Simulation summary

HSE06 hybrid DFT predicts that a neutral Pd vacancy (site 4 of 5) in Pd14ScZn (space group P4/mmm) (calculated in a cell of 32 atoms) has a density of states within about 0.4 eV of the Fermi energy of 0.665 states/eV per atom.
EV93 gives a neutral Sn vacancy (site 1 of 2) in AgPd15Sn4 (space group P4/mmm) (calculated in a cell of 40 atoms) a density of states within about 0.4 eV of the Fermi energy of 0.689 states/eV per atom.
GGA-PBEsol predicts that a neutral Pt vacancy (site 4 of 4) in AgPt9Ta2 (space group P4/mmm) (calculated in a cell of 24 atoms) has a density of states within about 0.4 eV of the Fermi energy of 0.421 states/eV per atom.
BEEF-vdW predicts that Pt4RhV3 (space group Amm2) has a density of states within about 0.4 eV of the Fermi energy of 1.041 states/eV per atom.
rev-vdW-DF2 gives a neutral Hf vacancy (12-fold site) in AuHf4Rh (space group P4/mmm) (calculated in a cell of 24 atoms) a density of states within about 0.4 eV of the Fermi energy of 0.849 states/eV per atom.
GGA-PBEsol gives Fe2NiPt (space group P4/mmm) a density of states within about 0.4 eV of the Fermi energy of 0.832 states/eV per atom, an electron spin polarization in an energy window around E_F of -23.01 %, a largest local magnetic moment (spin contribution) of 2.700 μB, a magnetocrystalline anisotropy energy E_MCA (positive favors an easy axis) of 0.589 meV per atom, a MCA energy density (+ easy axis, − easy plane) of 7.789 MJ/m³ and a m_L (most magnetic element) of 0.065 μB.
optB88-vdW predicts that a neutral Mg-on-Ca antisite defect in Au2CaMg (space group P4/mmm) (calculated in a cell of 32 atoms) has a density of states within about 0.4 eV of the Fermi energy of 0.374 states/eV per atom.
r2SCAN meta-GGA predicts that a Ga substitutional on Al in Al2La3Mg (space group P4/mmm) (1-in-8 replacement) has a density of states within about 0.4 eV of the Fermi energy of 0.684 states/eV per atom.